r²SCAN+rVV10 predicts that YBiIrSe5 [C2/m] has a volume per atom of 23.6 Å^3/atom. r²SCAN predicts that Ir3Cu5 [P63/mmc] has a highest magnetic moment on any atom of 0.35 Bohr magnetons, a net magnetization of 0.00 T, an absolute spin polarisation at the Fermi level of 0.00 % and an energy gain of the FM state over the most stable alternative spin configuration of -7 meV per magnetic atom. r²SCAN+rVV10 gives ScWP2 [P21/c] a volume per atom of 16.7 Å^3/atom. r²SCAN gives lithium hexahydridoplatinate(IV) (Li2PtH6) [#225] a ρ of 4.77 g/cm3, a formation energy ΔEcp relative to the most competing phases of -44 meV per atom and an atomisation energy per atom of 2.96 eV/atom.